Computed values

At the GGA-PBEsol level, Ca3AsSb (No. 221) (-2.4% uniaxial strain along [110]) shows a calculated density of 3.333 g/cm^3, an average nearest-neighbor distance of 2.910 Å, a shortest bond length from Sb to its first coordination sphere of 3.743 Å, a maximum first-shell bond length around antimony of 3.886 Å and a strain averaged over the two transverse directions of 0.694 %. According to GGA-PBE, ZrTiSi2 (Pmn21) (+0.5% biaxial strain in the (001) plane) has a maximum first-shell bond length around silicon of 2.954 Å and an out-of-plane strain normal to (001) of -0.254 %. According to r2SCANh, KLiS (No. 194) has a calculated E_g (direct) of 4.098 eV. At the GGA-PBE level, Pt3In (No. 221) (on the lattice of Pt3Ag) (remark: doubtful) shows a density of states N(E) averaged over approximately E_F ± 0.2 eV of 0.699 states/eV per atom.